At the r²SCAN level, Ga3Rh4MgLa2 in P-4m2 shows an average net Bader charge per La atom of 1.59 e, an average net Bader charge per Mg atom of 1.50 e, an average net Bader charge per Rh atom of -1.24 e and an average net Bader charge per Ga atom of 0.10 e.
According to r2SCAN+rVV10, AuPd4Te8 in R-3m has an average net Bader charge per Pd atom of -0.14 e, an average net Bader charge per Au atom of -0.22 e and an average net Bader charge per Te atom of 0.10 e.
According to r²SCAN, PtFe4Mo in F-43m has an average net Bader charge per Mo atom of 0.68 e, an average net Bader charge per Fe atom of 0.09 e and an average net Bader charge per Pt atom of -1.05 e.
According to r²SCAN, InPd4Ca2Ge3 in P-4m2 has an average net Bader charge per Ca atom of 1.45 e, an average net Bader charge per Pd atom of -0.77 e, an average net Bader charge per In atom of 0.40 e and an average net Bader charge per Ge atom of -0.07 e.
At the r²SCAN level, Mg2KRb3H8 in P-3m1 shows an average net Bader charge per Rb atom of 0.82 e, an average net Bader charge per K atom of 0.78 e, an average net Bader charge per Mg atom of 1.61 e and an average net Bader charge per H atom of -0.81 e.
According to r²SCAN, Hf3GeC in Cmcm has an average net Bader charge per Hf atom of 1.39 e, an average net Bader charge per Ge atom of -1.87 e and an average net Bader charge per C atom of -2.29 e.
At the r2SCAN+rVV10 level, Mg4CdSe5 in P3m1 shows an average net Bader charge per Mg atom of 1.65 e, an average net Bader charge per Cd atom of 0.82 e and an average net Bader charge per Se atom of -1.48 e.
At the r²SCAN level, Au4ZrSc3 in R-3m shows an average net Bader charge per Sc atom of 1.65 e, an average net Bader charge per Zr atom of 1.67 e and an average net Bader charge per Au atom of -1.66 e.
According to r²SCAN, AlW3 in Pm-3n has an average net Bader charge per W atom of -0.57 e and an average net Bader charge per Al atom of 1.70 e.
At the r²SCAN level, La7Sb in Fm-3m shows an average net Bader charge per La atom of 0.25 e and an average net Bader charge per Sb atom of -1.77 e.
At the r²SCAN level, Ca2Sr9Ba4 in P-1 shows an average net Bader charge per Ba atom of 0.28 e, an average net Bader charge per Sr atom of 0.07 e and an average net Bader charge per Ca atom of -0.87 e.
According to r²SCAN, Pd8BiSb2 in P-1 has an average net Bader charge per Pd atom of -0.23 e, an average net Bader charge per Bi atom of 0.60 e and an average net Bader charge per Sb atom of 0.64 e.
At the r²SCAN level, PrLa2K3O6 in C2/m shows an average net Bader charge per K atom of 0.81 e, an average net Bader charge per La atom of 2.04 e, an average net Bader charge per Pr atom of 2.11 e and an average net Bader charge per O atom of -1.44 e.
According to r²SCAN, AlFeCr in I4mm has an average net Bader charge per Cr atom of 0.11 e, an average net Bader charge per Fe atom of -1.16 e and an average net Bader charge per Al atom of 1.05 e.
According to r²SCAN, SnNi7P2 in I4/mmm has an average net Bader charge per Ni atom of 0.04 e, an average net Bader charge per Sn atom of 0.51 e and an average net Bader charge per P atom of -0.38 e.
At the r²SCAN level, Sn2Ca in Cmmm shows an average net Bader charge per Ca atom of 1.31 e and an average net Bader charge per Sn atom of -0.66 e.
According to r²SCAN, RhCoHfSc in F-43m has an average net Bader charge per Sc atom of 1.55 e, an average net Bader charge per Hf atom of 1.48 e, an average net Bader charge per Co atom of -1.05 e and an average net Bader charge per Rh atom of -1.98 e.
At the r²SCAN level, Zn3Ir2Ca in P6/mmm shows an average net Bader charge per Ca atom of 1.42 e, an average net Bader charge per Ir atom of -1.10 e and an average net Bader charge per Zn atom of 0.26 e.
At the r²SCAN level, Ni3Ga in Pm-3m shows an average net Bader charge per Ni atom of -0.15 e and an average net Bader charge per Ga atom of 0.46 e.
According to r2SCAN+rVV10, PdSeS in P3m1 has an average net Bader charge per Pd atom of 0.41 e, an average net Bader charge per Se atom of -0.04 e and an average net Bader charge per S atom of -0.37 e.
At the r2SCAN+rVV10 level, C12H12CuN2O6 in Cc shows an average net Bader charge per N atom of -1.32 e, an average net Bader charge per H atom of 0.28 e, an average net Bader charge per Cu atom of 1.20 e, an average net Bader charge per C atom of 0.46 e and an average net Bader charge per O atom of -1.24 e.
At the r²SCAN level, ZnNi3Sc4 in P4/mmm shows an average net Bader charge per Sc atom of 1.48 e, an average net Bader charge per Ni atom of -1.57 e and an average net Bader charge per Zn atom of -1.21 e.
According to r²SCAN, AlScCO in P6_3mc has an average net Bader charge per Sc atom of 1.93 e, an average net Bader charge per Al atom of 2.41 e, an average net Bader charge per C atom of -2.77 e and an average net Bader charge per O atom of -1.57 e.
According to r2SCAN+rVV10, C8H20AuClN4O2 in C2/c has an average net Bader charge per N atom of -1.32 e, an average net Bader charge per H atom of 0.19 e, an average net Bader charge per Au atom of 0.13 e, an average net Bader charge per C atom of 0.57 e, an average net Bader charge per O atom of -1.18 e and an average net Bader charge per Cl atom of -0.75 e.
At the r²SCAN level, Y2Si in Cmcm shows an average net Bader charge per Y atom of 1.19 e and an average net Bader charge per Si atom of -2.37 e.
At the r²SCAN level, InZrPt2 in P6_3/mmc shows an average net Bader charge per Pt atom of -1.27 e, an average net Bader charge per Zr atom of 1.87 e and an average net Bader charge per In atom of 0.67 e.
According to r²SCAN, AuPtLaCa in F-43m has an average net Bader charge per Ca atom of 1.38 e, an average net Bader charge per La atom of 1.53 e, an average net Bader charge per Pt atom of -1.63 e and an average net Bader charge per Au atom of -1.28 e.
According to r2SCAN+rVV10, Ba5TeS4 in C2/m has an average net Bader charge per Ba atom of 1.45 e, an average net Bader charge per Te atom of -1.37 e and an average net Bader charge per S atom of -1.47 e.
According to r²SCAN, YSc2Rh9 in R-3m has an average net Bader charge per Y atom of 1.81 e, an average net Bader charge per Sc atom of 1.66 e and an average net Bader charge per Rh atom of -0.57 e.
At the r²SCAN level, Zn5Au4Ag2 in P2/m shows an average net Bader charge per Ag atom of 0.07 e, an average net Bader charge per Au atom of -0.59 e and an average net Bader charge per Zn atom of 0.45 e.
At the r²SCAN level, Al4B6O15 in R3 shows an average net Bader charge per Al atom of 2.60 e, an average net Bader charge per B atom of 2.44 e and an average net Bader charge per O atom of -1.67 e.
According to r2SCAN+rVV10, Bi2TlNaCs2 in Ibam has an average net Bader charge per Cs atom of 0.67 e, an average net Bader charge per Na atom of 0.79 e, an average net Bader charge per Tl atom of 0.01 e and an average net Bader charge per Bi atom of -1.07 e.